Computed values

We ran PBE+D4+U on the (110) surface of GdS (Fm-3m) (9.8 Å film) (remark: not the ground state) and found that its vacuum work function is 2.98 eV.
We ran DFT (PBE) on the (1 1 1) surface of diamond cubic Si (Fd3̄m, #227) (slab thickness 9.4 Å, H-passivated) and found that its electron affinity is 3.70 eV.